Computed values

- gaseous Hf(NEt2)2, name: bis(diethylamido)hafnium: binary-encounter-Bethe (BEB) theory on G0W0 levels//ωB97X-D3(BJ) (remark: not checked against measurements) Maxwellian-averaged ionization rate coefficient at an electron temperature of 2 eV 3.8e-15 m³/s, Maxwellian-averaged ionization rate coefficient at an electron temperature of 3 eV 1.7e-14 m³/s, Maxwellian-averaged ionization rate coefficient at an electron temperature of 5 eV 7.2e-14 m³/s, Maxwellian-averaged ionization rate coefficient at an electron temperature of 10 eV 2.9e-13 m³/s
- gaseous PH2(SiH3), name: (silyl)phosphine: binary-encounter-Bethe (BEB) theory on G0W0 levels//ωB97X-D3(BJ) (remark: not checked against measurements) Maxwellian-averaged ionization rate coefficient at an electron temperature of 2 eV 2.8e-16 m³/s, Maxwellian-averaged ionization rate coefficient at an electron temperature of 3 eV 2.3e-15 m³/s, Maxwellian-averaged ionization rate coefficient at an electron temperature of 5 eV 1.5e-14 m³/s, Maxwellian-averaged ionization rate coefficient at an electron temperature of 10 eV 7.5e-14 m³/s